Formula & Space group & System & Functional & Bond length d of the most stretched Mo–Mo pair at a tensile strain of 11.2% [angstrom] & Bond length d of the most stretched Mo–Mo pair at a tensile strain of 12.5% [angstrom] & Bond length d of the most stretched Mo–Mo pair at a tensile strain of 13.8% [angstrom] & Bond length d of the most stretched Mo–Mo pair at a tensile strain of 15% [angstrom] \\
\hline
Mo & No. 229 & ordered alloy formed by replacing 1 out of every 16 Mo atoms with Cu, neutral Mo15Cu supercell, space group Pm-3m, uniaxial tension along [100], transverse stresses relaxed & r2SCAN meta-GGA & 3.546 & 3.592 & 3.633 & 3.670 \\